DFT results

Formula	Space group	Theory	Remark	Energy of mixing ΔE_mix (reference states: NbMoSe3 and NbMoS3, both in space group P21/m) [meV atom⁻¹]
Mo2Nb2SeS5	Pm, no. 6	LAK	doubtful: it includes the strain energy of another functional's geometry	7.058